DFT results

## AuCo$_2$Si$_2$ in P4/mbm
SCAN+rVV10 results
remark: doubtful: it includes the strain energy of another functional's geometry
heat of formation: -0.29 eV per atom

## ScTi2InC in P4/mmm
N12 results
heat of formation: -0.58 eV per atom

## Ca2Pt5AuAl4 in Cmmm
PET-OMAD-S (machine-learned potential) results
heat of formation: -0.93 eV per atom

## ZnCdSr in P4/nmm
r2SCAN results
heat of formation: -0.25 eV per atom

## ScAlN2 in P2/m
PBEsol results
heat of formation: -1.64 eV per atom

## Mn2NiPt9 in P-3m1
optB86b-vdW results
remark: doubtful: it includes the strain energy of another functional's geometry
heat of formation: -0.22 eV per atom

## GaAl$_2$Rh$_3$Ir$_3$Sc$_3$ in Imm2
MACE-MPA-0 (machine-learned potential) results
heat of formation: -0.99 eV per atom

## Sn$_4$PbMgSe$_3$S$_3$ in P2/m
PBEsol results
heat of formation: -0.58 eV per atom

## KO8 in F222
PBEsol results
heat of formation: -0.39 eV per atom

## CdZnSr$_4$P$_2$As$_2$ in Pm
r2SCAN results
heat of formation: -1.05 eV per atom

## RbCd$_4$P$_2$Bi in R$\bar{3}$m
r2SCAN results
heat of formation: -0.24 eV per atom

## MnSnS4 in P2/m
HSE06 results
remark: doubtful: it includes the strain energy of another functional's geometry
heat of formation: -0.45 eV per atom